DFT results

Q: What does G0W0@HSE06, with spin-orbit coupling where it matters, at 300 K give for orthorhombic PdSe₂ [Pbca] (start: HSE06, carriers: electrons)?
A: The DOS mass of electrons mde from G0W0 quasiparticle bands is 1.02 m_0.